HfLi2F6 (space group P-31m) | r2SCAN | calculated lowest direct band-gap energy E_dir 8.414 eV